DFT results

With r²SCAN+U, we obtain for tetragonal NiAu2O4 (I4/mmm, no. 139) a crystallographic density Dx of 8.44 g/cm3 and a decomposition energy (negative if stable) of 148 meV atom⁻¹.
With r²SCAN, we obtain for monoclinic In4S3 (P2/m, no. 10) a crystallographic density Dx of 4.83 g/cm3, a decomposition energy (negative if stable) of 39 meV atom⁻¹ and a cohesive energy of 3.20 eV/atom.
With r²SCAN, we obtain for monoclinic Li3Mn3Sn2 (C2/m, no. 12) a crystallographic density Dx of 5.17 g/cm3, a decomposition energy (negative if stable) of 20 meV atom⁻¹, a cohesive energy of 2.87 eV/atom and a DOS at the Fermi level of 0.29 per eV per atom.
Calculations on stishovite (SiO2) (P42/mnm) with r²SCAN yield a crystallographic density Dx of 4.27 g/cm3, a decomposition energy (negative if stable) of 143 meV atom⁻¹ and a cohesive energy of 6.33 eV/atom. When it is measured, the density is 4.285 g/cm³ (stishovite, 296 K, X-ray diffraction) and the cohesive energy is 1809.7 kJ/mol (stishovite, 298 K, enthalpy of atomisation from thermochemical data).